AlRbCs₂Sb₂ (space group Ibam) by r²SCAN+rVV10 shifted to the HSE06 gap -> computed E_onset − E_g 0.37 eV, direct-transition absorption onset at α = 10 × 10⁴ cm⁻¹ 2.06 eV, coefficient of direct absorption for 589 nm light 10 per μm, theoretical maximum power conversion efficiency of a 0.5 μm thick solar cell from direct absorption 21.0 %